Computed values

Task: estimate the DFT-PBEsol result for trigonal Ti<sub>3</sub>Se<sub>4</sub>Te<sub>2</sub> (P-3m1, no. 164).
Answer: density of states within about 0.2 eV of the Fermi energy 0.410 states/eV per atom

Task: estimate the DFT-PBEsol result for orthorhombic B<sub>7</sub>N<sub>2</sub>P<sub>3</sub>As<sub>2</sub> (Imm2, no. 44).
Answer: average volume per atom 10.4 Å3/atom

Q: What does SCAN give for hexagonal lithium monoboride (P6<sub>3</sub>/mmc, no. 194) (+2.25% shear, axes [0001] and [1-100])?
A: The density of states within about 0.2 eV of the Fermi energy is 0.133 states/eV per atom, the strain energy E<sub>s</sub> is 0.147 meV atom⁻¹ and the stress in shear is 0.190 GPa.

Task: estimate the DFT-PBEsol result for orthorhombic TiTa<sub>2</sub>NbC<sub>4</sub> (titanium tantalum niobium carbide) (Cmmm, no. 65) (+2.25% shear, axes [100] and [001]).
Answer: density of states within about 0.2 eV of the Fermi energy 0.335 states/eV per atom, strain energy E<sub>s</sub> 4.913 meV atom⁻¹ and stress in shear 6.539 GPa